{"formula": "tetragonal Hf2CuAs4", "sg": "P-4m2", "case": "Ni on the Cu site (Ni_Cu), sublattice concentration 1/4", "xc": "SOGGA", "remark": "doubtful: it includes the strain energy of another functional's geometry", "substitution energy [eV]": -0.7}
{"formula": "hexagonal MnAl6Si2(10-10) surface", "sg": "P-62m", "case": "5.9 Å thick layer", "xc": "BEEF-vdW", "magnetic moment [μ_B/atom]": 0.2}